First-principles data

Ga2PSb (R3m), neutral interstitial antimony (Sb_i), 28-atom cell by GGA-PBE => largest shift of a host atom 1.850 Å
Ge3Si6C (Cm), neutral hydrogen interstitial defect (H_i), 30-atom cell by GGA-PBEsol => largest shift of a host atom 0.599 Å
niobium molybdenum sulfide NbMoS4 (P-6m2), neutral oxygen interstitial defect (O_i), 24-atom cell by PBE+D3(BJ) => largest shift of a host atom 1.119 Å
TiWAl6 (C2/m), neutral C interstitial, 24-atom cell by r²SCAN => largest shift of a host atom 0.160 Å
hexagonal Laves phase MoBe2, neutral molybdenum vacancy (V_Mo), 36-atom cell by GGA-PBEsol => largest shift of a host atom 0.103 Å
AgReO4 (I41/a), neutral Cu interstitial, 24-atom cell by r²SCAN => largest shift of a host atom 0.480 Å
intermetallic Ru2CoCuAl8 (P4/mmm), neutral nitrogen interstitial defect (N_i), 24-atom cell by GGA-PBE => largest shift of a host atom 0.237 Å
Sn2Si5Ge7 (Imm2), neutral hydrogen interstitial defect (H_i), 28-atom cell by r²SCAN => largest shift of a host atom 0.560 Å
K2NiF4-type MnSr2O4, neutral oxygen vacancy (V_O) (next to 1 Mn), 28-atom cell by r²SCAN => largest shift of a host atom 0.193 Å
Ga4Se3S (P3m1), neutral interstitial gallium (Ga_i), 32-atom cell by PBE+D3(BJ) => largest shift of a host atom 0.219 Å
Al2O3 (Pbcn), neutral Li interstitial, 40-atom cell by GGA-PBE => largest shift of a host atom 0.316 Å
ZrTe (zirconium monotelluride) (P-6m2), neutral interstitial tellurium (Te_i), 36-atom cell by GGA-PBEsol => largest shift of a host atom 0.445 Å
hafnium zirconium sulfide HfZrS4 (P-3m1), neutral interstitial hafnium (Hf_i), 36-atom cell by PBE+D3(BJ) => largest shift of a host atom 0.124 Å
PtNi3Si4 (Amm2), neutral O interstitial, 32-atom cell by GGA-PBEsol => largest shift of a host atom 0.557 Å
BaSb2O6 (barium antimonate) (P-31m), neutral hydrogen interstitial defect (H_i), 27-atom cell by GGA-PBEsol => largest shift of a host atom 0.320 Å
HfGeZrTiO8 (C2), neutral copper interstitial defect (Cu_i), 24-atom cell by r²SCAN => largest shift of a host atom 0.371 Å
AlBP2 (P3m1), neutral phosphorus vacancy (V_P) (site 5 of 6), 48-atom cell by r²SCAN => largest shift of a host atom 0.307 Å
ruthenium carbide RuC2 (Pmmn), neutral ruthenium vacancy (V_Ru), 24-atom cell by r²SCAN => largest shift of a host atom 0.294 Å
ScAlCTe (R3m), neutral H interstitial, 28-atom cell by GGA-PBEsol => largest shift of a host atom 0.171 Å
Ge3N4 (germanium nitride) (I-43d), neutral interstitial germanium (Ge_i), 28-atom cell by GGA-PBE => largest shift of a host atom 0.901 Å
TaWS4 (P-6m2), neutral F interstitial, 24-atom cell by PBE+D3(BJ) => largest shift of a host atom 0.646 Å
phi-In2Ag (I4/mcm), neutral interstitial indium (In_i), 24-atom cell by GGA-PBE => largest shift of a host atom 1.106 Å
K2AlF5 (potassium pentafluoroaluminate) (P4/mmm), neutral interstitial potassium (K_i), 32-atom cell by GGA-PBEsol => largest shift of a host atom 0.400 Å
zirconium tin sulfide ZrSnS4 (Imma), neutral hydrogen interstitial defect (H_i), 24-atom cell by r²SCAN => largest shift of a host atom 0.188 Å